With r²SCAN+rVV10, we obtain for CaMg2At6 (C2/m) a heat of formation of -1.16 eV atom⁻¹.
With r²SCAN, we obtain for Sr2MgGa3Al4 (P-4m2) a heat of formation of -0.35 eV atom⁻¹.
Calculations on Fr3KTe2 (P-4m2) with r²SCAN+rVV10 yield a heat of formation of -1.13 eV atom⁻¹.
Calculations on GdAu (Cmcm) with r²SCAN yield a heat of formation of -0.88 eV atom⁻¹.
Calculations on Y8Ru (P-62m) with r²SCAN yield a heat of formation of -0.06 eV atom⁻¹.
With r²SCAN, we obtain for LiIrAl2 (Fm-3m) a heat of formation of -0.78 eV atom⁻¹.
With r²SCAN, we obtain for K2Mo3As4O20 (C2/c) a heat of formation of -1.74 eV atom⁻¹.
Calculations on TlCu2NbS4 (Ama2) with r²SCAN yield a heat of formation of -0.75 eV atom⁻¹.
Calculations on In3WO7 (P1) with r²SCAN+U yield a heat of formation of -1.94 eV atom⁻¹.
With r²SCAN, we obtain for SrEu(CN2)Cl2 (Cm) a heat of formation of -1.79 eV atom⁻¹.
With r²SCAN, we obtain for C36 TiCr2 a heat of formation of 0.09 eV atom⁻¹.
Calculations on Nb12MoIn3 (Pmmm) with r²SCAN yield a heat of formation of -0.07 eV atom⁻¹.